Q: What does r²SCAN+rVV10 give for an O atom (in C6H14O2Ti; bonded to C and Ti; one of 2 alike) of the adsorbed product of the step O-H* + O-Ti(OiPr)3* → (O)2Ti(OiPr)2* + iPrOH (earlier: Ti(OiPr)4 binds at O-H and loses OiPr as iPrOH) on non-crystalline InGaZnO$_{4}$ carrying 6.9 OH per nm² of surface (surface coverage 0.86 nm⁻²) (remark: one small patch, and a learned potential made the glass; the surface is metastable, as it has a lower form; the product may have lower forms)?
A: The r(O-C) is 1.42 Å, the r(O-Ti) is 1.81 Å and the vertical distance above the highest heavy atom of the adsorbate-free surface is 2.3 Å.

Task: estimate the RPBE at r²SCAN's lattice result for Sc on Si's site next to interstitial O in 4H-SiC [P63mc] (4H polytype, charge -1, Cs symmetry).
Answer: length of the defect's O-C bond 1.414 Å

Task: estimate the r²SCAN+rVV10 result for an O atom (bonded to C) of intact adsorbed CO on hydroxylated (001) surface of monoclinic HfO$_{2}$ with 7.6 bridging OH groups per nm² (surface coverage 0.95 nm⁻²).
Answer: r(O-C) 1.12 Å and vertical distance above the highest heavy atom of the adsorbate-free surface 2.1 Å

Task: estimate the r²SCAN+rVV10 result for an O atom (in CO; bonded to C) of the adsorbed product of the step CoCp(CO)2 → Co(C5H5)(CO)* + CO* on bare Pt(111) (coverage 0.94 per nm²) (remark: not fully relaxed in its magnetic state; the product may have lower forms).
Answer: r(O-C) 1.17 Å and vertical distance above the highest heavy atom of the adsorbate-free surface 2.8 Å

Q: What does r²SCAN+rVV10 give for an O atom (bonded to C, and to Pd of the surface) of intact adsorbed HCOOH on pristine Pd(111) (surface coverage 0.95 nm⁻²)?
A: The r(O-C) is 1.22 Å, the adsorbate–substrate bond distance d(O–Pd) is 2.20 Å and the vertical distance above the highest heavy atom of the adsorbate-free surface is 2.3 Å.

Q: What does r²SCAN+rVV10 give for an O atom (bonded to C, and to Si of the surface) of intact adsorbed HCOOH on bare β-Si3N4(0001) (coverage 0.67 per nm²) (remark: the surface is metastable, as it has a lower form; at best metastable, as a reacted form is lower)?
A: The r(O-C) is 1.38 Å, the adsorbate–substrate bond distance d(O–Si) is 1.65 Å and the vertical distance above the highest heavy atom of the adsorbate-free surface is 1.0 Å.